{"compound": "fluorinated (1̄11) surface of monoclinic HfO₂ with 18.3 F atoms per nm²", "system": "ligand transfer F* + SiHCl(CH3)2 → H* + SiFCl(CH3)2, which hands H to a top Hf atom (originally bonded to 5 F and 3 O), 1.31 nm² cell", "method": "r2SCAN+rVV10", "remark": "the starting site has a lower form; the surface is metastable, as it has a lower form", "r(H-Hf) at the TS, bond formed [Å]": 1.87, "r(Si-F) at the TS, bond formed [Å]": 1.76, "silicon-hydrogen distance in the transition-state geometry, for the bond that breaks [Å]": 1.89, "fluorine-hafnium distance in the transition-state geometry, for the bond that breaks [Å]": 2.15, "lower bound on the barrier's imaginary frequency along the reaction coordinate at the transition state [cm⁻¹]": 58}